{"formula": "baddeleyite-type HfO₂", "case": "(Al_Hf + Liᵢ) complex, global-minimum configuration found for each charge state", "xc": "hybrid DFT (HSE06)", "remark": "the supercell may bias an open shell's anisotropy; not checked against measurements", "strain derivative of the defect formation energy, dE_f/dε, for biaxial tension in the (001) plane, q = +1, EF at the VBM [meV/%]": 120, "formation energy change per unit tensile strain under [100] uniaxial stress, q = +1, EF at the valence band maximum [meV/%]": 56}
{"formula": "Ga1 In1 O4 Zn1", "sg": "#10", "case": "(Si_Ga + Oᵢ) complex, ordered cation sublattice, most stable configuration taken separately for each charge state", "xc": "HSEsol", "remark": "the pair may not be bound; the supercell may bias an open shell's anisotropy; not checked against measurements", "strain derivative of the defect formation energy, dE_f/dε, for biaxial tension in the (001) plane, q = +2, EF at the VBM [meV/%]": 173, "formation energy change per unit tensile strain under [100] uniaxial stress, q = +2, EF at the valence band maximum [meV/%]": 11}
{"formula": "corundum (Al₂O₃)", "case": "Ag_Al defect, global-minimum configuration found for each charge state", "xc": "hybrid DFT (HSE06)", "remark": "the supercell may bias an open shell's anisotropy; not checked against measurements", "strain derivative of the formation energy in charge state 0 under tensile biaxial strain in the (001) plane [meV/%]": -242, "strain derivative of the defect formation energy under uniaxial tension along [100], charge state 0 [meV/%]": -85}